Computed values

At the r2SCAN+U+rVV10 level, MnTiI5 (P-1) shows an E_f of -0.89 eV/atom.
At the r²SCAN level, Hf2SnC MAX phase shows an E_f of -0.83 eV/atom.
At the r2SCAN+U level, CdFeF4 (Cmmm) shows an E_f of -2.49 eV/atom.
At the r2SCAN+rVV10 level, Th2CTe2 (R-3m) shows an E_f of -0.79 eV/atom.
At the r²SCAN level, ScPtGe (Pnma) shows an E_f of -1.15 eV/atom.
According to r2SCAN+U, Fe3GeO6 (Ima2) has an E_f of -1.69 eV/atom.
According to r²SCAN, Cs2SbF5 (Cm) has an E_f of -2.82 eV/atom.
At the r²SCAN level, MgAu2O4 (I41/a) shows an E_f of -0.97 eV/atom.
According to r2SCAN+rVV10, cubic CdO2 (Pa-3) has an E_f of -0.72 eV/atom.
According to r2SCAN+rVV10, Cs2NaNiO4 (P21/m) has an E_f of -1.26 eV/atom.
At the r²SCAN level, TiMn2Au2 (I4/mmm) shows an E_f of -0.34 eV/atom.
At the r2SCAN+rVV10 level, SrLaTaO5 (C2/m) shows an E_f of -3.51 eV/atom.
According to r2SCAN+rVV10, K2CuAuBr6 (P21/c) has an E_f of -0.98 eV/atom.
According to r2SCAN+U+rVV10, Mg(OH)2 (Cmc21) has an E_f of -1.89 eV/atom. As measured, Mg(OH)2 (P-3m1) has a formation enthalpy of -924.54 kJ/mol (298.15 K).
According to PBE, MgVO3 (P-1) (NSP calculation) has an E_f of -2.49 eV/atom.
At the r2SCAN+U level, Pb2FeVO6 (I4mm) shows an E_f of -1.79 eV/atom.
At the r2SCAN+rVV10 level, KNi2O3 (R-3m) shows an E_f of -1.31 eV/atom.
At the r2SCAN+rVV10 level, K2TeCl2F4 (I4/mmm) shows an E_f of -2.25 eV/atom.
At the HSE06 level, LiS (I4/mcm) shows an E_f of -0.96 eV/atom.
At the PBEsol level, Na5Ni2Sn5As6 (P3m1) shows an E_f of -0.29 eV/atom.
According to r²SCAN, GdPd2Ga3 (P6/mmm) has an E_f of -0.77 eV/atom.
At the r²SCAN level, Lu2Co3OsSi4 (P-4m2) shows an E_f of -0.74 eV/atom.
According to r²SCAN, NaOsF6 (Fm-3m) has an E_f of -2.35 eV/atom.
According to r²SCAN, Sc2Zr7In (P21/m) has an E_f of -0.12 eV/atom.